Simulation summary

## an intermediate of the gas-phase ligand exchange Rh(Me-amd)(CO)2 + BH3 → RhH(CO)2 + BH2N(C(CH3)(NCH3))(CH3), singlet, with both the old and the new bonds; Me-amd: N,N'-dimethylacetamidinate
ωB97X-D3(BJ) results
B–N distance (bond formed in the reaction): 1.52 Å
B-N MBO (bond formed on reaction): 0.94